DFT results

Q: What does the study of adsorption in HSE06+D4 (starting from r²SCAN's structures) give for the triclinic Hf$_{7}$N$_{8}$ (2 1 2) surface [P-1]?
A: The adsorption energy of CO by HSE06+D4 is -1.26 eV.

Q: What does the study of adsorption in HSE06+D4 (starting from r²SCAN's structures) give for the cubic CdAg$_{2}$Th (1 1 0) surface [Fm-3m]?
A: The adsorption energy of CO by HSE06+D4 is -2.25 eV.

Task: estimate the the study of adsorption in HSE06+D4 (starting from r²SCAN's structures) result for the orthorhombic ordered Mg$_{0.5}$Zn$_{0.5}$Se (1 0 0) surface [Pmn2$_{1}$] (slab: large).
Answer: adsorption energy of CO by HSE06+D4 -0.55 eV

Task: estimate the the study of adsorption in HSE06+D4 (starting from r²SCAN+rVV10's structures) result for the tetragonal Hg$_{2}$AgBSe$_{4}$ (1 1 0) surface [I-4].
Answer: adsorption energy of CO by HSE06+D4 -0.47 eV

Q: What does the study of adsorption in HSE06+D4 (starting from r²SCAN's structures) give for BaAg₂GeTe₄(010) surface [I222, #23]?
A: The adsorption energy of CO by HSE06+D4 is -0.41 eV.

Q: What does the study of adsorption in HSE06+D4 (starting from r²SCAN+rVV10's structures) give for the (100) surface of K4GeSe4 [P-43n]?
A: The adsorption energy of CO by HSE06+D4 is -0.85 eV.

Task: estimate the the study of adsorption in HSE06+D4 (starting from r²SCAN+rVV10's structures) result for the (20-1) surface of ScInTe3 [C2/m] (slab: large).
Answer: adsorption energy of CO by HSE06+D4 -0.11 eV

Q: What does the study of adsorption in HSE06+D4 (starting from r²SCAN+rVV10's structures) give for the (11-20) surface of Mg4CdTe5 [P3m1]?
A: The adsorption energy of CO by HSE06+D4 is -0.51 eV.

Task: estimate the the study of adsorption in HSE06+D4 (starting from r²SCAN's structures) result for the orthorhombic WTi (0 1 0) surface [Cmmm].
Answer: adsorption energy of CO by HSE06+D4 -3.14 eV

Task: estimate the the study of adsorption in HSE06+D4 (starting from r²SCAN+rVV10's structures) result for the orthorhombic Bi$_{2}$SeS$_{2}$ (1 0 0) surface [Pnma] (slab: large).
Answer: adsorption energy of CO by HSE06+D4 -0.16 eV

Task: estimate the the study of adsorption in HSE06+D4 (starting from r²SCAN+rVV10's structures) result for the monoclinic Tl$_{2}$Te$_{5}$ (1 1 0) surface [C2/m].
Answer: adsorption energy of CO by HSE06+D4 -0.14 eV

Q: What does the study of adsorption in HSE06+D4 (starting from r²SCAN's structures) give for the orthorhombic CuY$_{2}$Te (0 1 0) surface [Cmcm]?
A: The adsorption energy of CO by HSE06+D4 is -0.77 eV.

Task: estimate the the study of adsorption in HSE06+D4 (starting from r²SCAN+rVV10's structures) result for SbSiTe₃(0001) surface [R3̄, #148].
Answer: adsorption energy of CO by HSE06+D4 -0.10 eV

Task: estimate the the study of adsorption in HSE06+D4 (starting from r²SCAN's structures) result for the orthorhombic AgTbBaTe$_{3}$ (1 3 0) surface [Cmcm].
Answer: adsorption energy of CO by HSE06+D4 -0.63 eV

Q: What does the study of adsorption in HSE06+D4 (starting from r²SCAN's structures) give for the tetragonal W$_{7}$Nb (1 0 0) surface [P4/mmm]?
A: The adsorption energy of CO by HSE06+D4 is -2.77 eV.

Q: What does the study of adsorption in HSE06+D4 (starting from r²SCAN+rVV10's structures) give for the (010) surface of SrSn2O3 [Pcca]?
A: The adsorption energy of CO by HSE06+D4 is -0.19 eV.

Q: What does the study of adsorption in HSE06+D4 (starting from r²SCAN's structures) give for the chalcopyrite lithium gallium telluride (1 1 0) surface?
A: The adsorption energy of CO by HSE06+D4 is -0.39 eV.

Task: estimate the the study of adsorption in HSE06+D4 (starting from r²SCAN's structures) result for a (0001)-oriented surface of trigonal sodium hexachloromolybdate(III) [P-31c].
Answer: adsorption energy of CO by HSE06+D4 -0.23 eV

Task: estimate the the study of adsorption in HSE06+D4 (starting from r²SCAN+rVV10's structures) result for the (001) surface of Ba3In2O6 [I4/mmm].
Answer: adsorption energy of CO by HSE06+D4 -0.49 eV

Q: What does the study of adsorption in HSE06+D4 (starting from r²SCAN's structures) give for the parkerite-type Bi$_{2}$Rh$_{3}$S$_{2}$ (0 1 0) surface?
A: The adsorption energy of CO by HSE06+D4 is -2.30 eV.

Task: estimate the the study of adsorption in HSE06+D4 (starting from r²SCAN's structures) result for the orthorhombic MoNb$_{2}$Ti$_{3}$B$_{4}$ (0 1 1) surface [Amm2].
Answer: adsorption energy of CO by HSE06+D4 -3.73 eV

Q: What does the study of adsorption in HSE06+D4 (starting from r²SCAN's structures) give for the monoclinic Ga$_{2}$InTe$_{3}$ (2 0 -1) surface [C2/m]?
A: The adsorption energy of CO by HSE06+D4 is -0.01 eV.

Q: What does the study of adsorption in HSE06+D4 (starting from r²SCAN's structures) give for the (001) surface of CaHf2Ir3 [P4/mmm]?
A: The adsorption energy of CO by HSE06+D4 is -1.36 eV.

Task: estimate the the study of adsorption in HSE06+D4 (starting from r²SCAN+rVV10's structures) result for the tetragonal niobium phosphide (1 0 3) surface [I4$_{1}$md].
Answer: adsorption energy of CO by HSE06+D4 -3.03 eV

Task: estimate the the study of adsorption in HSE06+D4 (starting from r²SCAN+rVV10's structures) result for the rhombohedral SnGeO$_{3}$ (0001) surface [R-3].
Answer: adsorption energy of CO by HSE06+D4 -0.13 eV

Task: estimate the the study of adsorption in HSE06+D4 (starting from r²SCAN+rVV10's structures) result for the tetragonal CuC$_{2}$H$_{4}$SI (0 0 1) surface [P4/n].
Answer: adsorption energy of CO by HSE06+D4 -0.15 eV

Task: estimate the the study of adsorption in HSE06+D4 (starting from r²SCAN+rVV10's structures) result for the (100) surface of Li3GdBr6 [C2].
Answer: adsorption energy of CO by HSE06+D4 -0.337 eV

Q: What does the study of adsorption in HSE06+D4 (starting from r²SCAN's structures) give for the hexagonal Ni$_{6}$MgSi$_{4}$ (20-21) surface [P-6m2]?
A: The adsorption energy of CO by HSE06+D4 is -1.953 eV.

Q: What does the study of adsorption in HSE06+D4 (starting from r²SCAN's structures) give for the tetragonal GaZn$_{2}$CuTe$_{4}$ (1 0 2) surface [I-42m]?
A: The adsorption energy of CO by HSE06+D4 is -0.66 eV.

Q: What does the study of adsorption in HSE06+D4 (starting from r²SCAN+rVV10's structures) give for the tetragonal TcCs$_{2}$I$_{4}$Cl$_{2}$ (1 0 1) surface [I4/mmm]?
A: The adsorption energy of CO by HSE06+D4 is -0.19 eV.

Task: estimate the the study of adsorption in HSE06+D4 (starting from r²SCAN's structures) result for the rhombohedral Ru$_{4}$Ti$_{3}$Si (01-18) surface [R-3m].
Answer: adsorption energy of CO by HSE06+D4 -2.70 eV

Q: What does the study of adsorption in HSE06+D4 (starting from r²SCAN's structures) give for the (001) surface of N-Nb2O5 [C2/m]?
A: The adsorption energy of CO by HSE06+D4 is -0.33 eV.